DFT results

compound & space group & system & theory & remark & mean electron effective mass [electron masses] \\
\hline
Zn$_{2}$CaP$_{2}$ & P$\bar{3}$m1 & under biaxial strain of +0.75% in the (11$\bar{2}$0) plane & DFT-PBEsol & - & 0.32 \\
CsCu2Cl3 & Cmcm & - & WC & doubtful: it relaxed to a cell whose proportions differ from the given one's by over 8% & 0.41 \\
K2VNbO6 & Fm-3m & - & rSCAN & doubtful & 0.41 \\
orthorhombic ZnGeN2 & Pna21 & +1.5% shear strain between [001] and [010] & PBE+D3(BJ) & - & 0.18 \\
TaBiPb$_{2}$O$_{6}$ & Pmm2 & at 6 GPa & rev-vdW-DF2 & - & 0.45 \\
Th$_{2}$N$_{2}$BrCl & P2$_{1}$/m & under biaxial strain of -1.5% in the (001) plane & DFT-PBEsol & - & 0.61 \\
MoSSe & P$\bar{6}$m2 & +6.75% shear deformation between [11$\bar{2}$0] and [1$\bar{1}$00] & PBE+D3(BJ) & - & 0.65 \\
KO$_{3}$Br & R3m & - & PBEsol+D3 & doubtful: it relaxed to a cell whose proportions differ from the given one's by over 8% & 0.55 \\
quartz-type gallium arsenate & - & under biaxial strain of -2% in the (0001) plane & DFT-PBE & - & 0.43 \\
cubic cesium antimonide & - & +2.4% strain applied along the [110] axis & DFT (LDA) & - & 0.15 \\
AlGaP$_{2}$ & P3m1 & under biaxial strain of +1.2% in the (11$\bar{2}$0) plane & DFT-PBEsol & doubtful & 0.29 \\
Al3GaO6 & R-3 & -1% biaxial strain in the (0001) plane & DFT-PBEsol & - & 0.39 \\
SnZrPb$_{2}$O$_{6}$ & P4mm & - & DFT-PBE & - & 0.36 \\
Ga$_{2}$TeSe & P$\bar{6}$m2 & under biaxial strain of -3% in the (0001) plane & DFT (LDA) & - & 0.26 \\
GaCu$_{2}$ScO$_{4}$ & P312 & - & DFT-PBEsol & - & 0.60 \\
Al$_{4}$Ga$_{3}$InN$_{8}$ & Cm & +0.5% strain applied along the [001] axis & DFT-r2SCAN & - & 0.25 \\